Simulation summary

With r²SCAN+rVV10, we obtain for the orthorhombic BaAg₂(011)/hexagonal LaCu₂(101̄0) interface a work of separation of 1.80 J/m², a shortest distance across of 2.52 Å and a contact potential of -1.82 eV.
With HSE06 with r²SCAN's spin-orbit shift, we obtain for a vertical germanium diiodide/molybdenum disulfide heterostructure of monolayers a calculated lower sheet's gap of 2.07 eV and a calculated upper sheet's gap of 2.66 eV.
Calculations on platinum(111)/1L-PdS₂ with r²SCAN+rVV10 with HSE06 band edges (remark: the sheet didn't stay whole; this method failed a lab check: a barrier's change between two contacts, against spectra) yield an electron barrier of 0.825 eV and a hole barrier of 1.41 eV.
With r²SCAN+rVV10, we obtain for the orthorhombic tantalum monoboride (010)/orthorhombic Ca₃SiO(001) interface a shortest distance across of 2.71 Å and an interface dipole of 2.47 eV.
With r²SCAN+rVV10 with HSE06 band edges, we obtain for a monoclinic scandium niobate (110)/tetragonal copper gallium sulfide (110) heterostructure a valence offset (film less substrate) of -2.91 eV and a conduction offset (film less substrate) of 0.0461 eV.
With r²SCAN+rVV10, we obtain for the monoclinic niobium triselenide (001)/rhombohedral RbNdS₂(0001) interface, fit 2 (remark: this method failed a lab check: work of separation) a work of separation of 0.322 J/m².
Calculations on F-43m SiC(100) on F-43m InP(100), fit 2 with r²SCAN+rVV10 yield a shortest distance across of 1.90 Å and an interface dipole of 1.18 eV.
Calculations on the orthorhombic zirconium disilicide (010)/silica(101) [P4₃2₁2] interface, fit 2 with r²SCAN+rVV10 yield a shortest distance across of 2.00 Å and an interface dipole of -1.29 eV.
Calculations on NaUN2 [R-3m] with r2SCAN yield a shear modulus of 49 GPa and a Young's modulus of 125 GPa.
With r²SCAN+rVV10, we obtain for the hexagonal beryllium oxide (112̄0)/silica(101) [I4̄2d] interface a shortest distance across of 1.52 Å.
Calculations on the orthorhombic SrNbO₃(010)/cubic magnesium oxide (100) interface with r²SCAN+rVV10 yield a shortest distance across of 2.16 Å and an interface dipole of 0.0526 eV.
Measurements on Ti2GaN (P63/mmc) find a density of 5.75 g/cm³ (theoretical density from lattice parameters). With r2SCAN, we obtain for Ti2GaN [P63/mmc] a density of 5.78 g/cm³, an energy above competing phases of -41 meV/atom, a cohesive energy of 5.57 eV/atom and a states at Fermi level of 0.41 per eV per atom.
Calculations on rhombohedral Rh₉Si₅Y₄ [R3̄m, No. 166] with r2SCAN yield a bulk modulus of 176 GPa.
Calculations on P63/mmc Na3Sb(0001) on P63/mmc MoS2(0001) with r²SCAN+rVV10 yield a work of separation of 0.405 J/m², a shortest distance across of 2.97 Å and an interface dipole of -1.44 eV.
With r²SCAN+rVV10, we obtain for the hexagonal Zr₅Al₃C(101̄1)/cubic gold(110) interface, fit 2 a shortest distance across of 2.24 Å.
With r²SCAN+rVV10, we obtain for the cubic PrPt₂(110)/tetragonal silver aluminum telluride (101) interface (remark: this method failed a lab check: work of separation) a work of separation of 1.73 J/m².